- Pb3Be3S2Se4 in Cm, -0.75% strain applied along the [010] axis: DFT (r2SCAN) longest Pb–X distance (X = first-shell neighbor) 3.105 angstrom, mean transverse strain ε_trans 0.174 %
- barium zirconium lead oxide BaZrPbO5 in C2/c, (100) biaxial strain, ε = +1%: hybrid DFT (HSE06) longest Pb–X distance (X = first-shell neighbor) 2.054 angstrom, lattice strain Δd/d_0 of the (100) planes -0.357 %
- lead bismuth tantalum oxide Pb2BiTaO6 in C2/m, (100) biaxial strain, ε = -3%: DFT (PBEsol) longest Pb–X distance (X = first-shell neighbor) 2.554 angstrom, lattice strain Δd/d_0 of the (100) planes 2.570 %
- lead mercury selenide Pb5HgSe6 in C2/m, (001) biaxial strain, ε = +0.75%: hybrid DFT (HSE06) longest Pb–X distance (X = first-shell neighbor) 3.230 angstrom, lattice strain Δd/d_0 of the (001) planes -0.821 %
- potassium lead cadmium telluride K2PbCd2Te4 in C2/m, +1% strain applied along the [100] axis: hybrid DFT (HSE06) longest Pb–X distance (X = first-shell neighbor) 3.825 angstrom, mean transverse strain ε_trans -0.168 %
- lead zirconium oxide PbZrO3 in Amm2: hybrid DFT (HSE06) longest Pb–X distance (X = first-shell neighbor) 2.641 angstrom
- Ag2HgPbS2Te2 in C2, -1% uniaxial strain along [010]: DFT (r2SCAN) longest Pb–X distance (X = first-shell neighbor) 2.895 angstrom, mean transverse strain ε_trans 0.429 %
- Ni4Au2CuAgPb8 in C2/m, under an applied pressure of 3 GPa: DFT (r2SCAN) longest Pb–X distance (X = first-shell neighbor) 2.888 angstrom, relative change in volume ΔV/V_0 -3.428 %